Ba₂GdPaO₆ in C2/m
functional: r2SCAN shifted to the HSE06 gap
RI (long-wavelength limit): 1.94
optical permittivity ε_opt: 3.77
optical constant n at 589 nm: 1.97
long-wavelength birefringence: 0.022
Δn(589 nm): 0.023
Abbe coefficient: 46

Fe₂In₂O₇ in Fd3̄m
functional: r2SCAN+U
formation enthalpy: -1.54 eV/atom

Co2Pt2GeSi in P4mm
functional: r2SCAN
ρλ product along the least favorable axis: 24.6 ×10⁻¹⁶ Ω m²
degree of transport spin polarisation: -12 %

Mg₂InAl in P4/mmm
functional: r2SCAN
unscreened intraband plasma energy: 9.09 eV
smallest principal value of unscreened ħω_p: 8.19 eV
lowest volume plasmon energy Ep: 12.27 eV
Q_LSP (−ε′/ε″) at 633 nm: 1.0
opaque-surface solar absorptance α_sol: 17 %
daylight transmittance of a 10 nm film: 11 %

K₃Na₂TlF₉ in P3̄m1
functional: r2SCAN
density of states at the Fermi level with spin-orbit coupling: 0.70 per eV per atom

CoMn2Ti3(PO4)6 in P1
functional: r2SCAN+U
formation enthalpy: -2.64 eV/atom

Ba3NiRu2O9 in P63/mmc
functional: r2SCAN
average spin moment ms per Ni site including the moments it induces: 1.93 Bohr magnetons
average spin moment ms per Ru site including the moments it induces: 2.78 Bohr magnetons

C₆H₁₄ClNO₅ in P2₁
functional: r2SCAN+rVV10
Cl quadrupolar coupling constant CQ (absolute value): 3.47 MHz
highest Cl NQR frequency: 1.99 MHz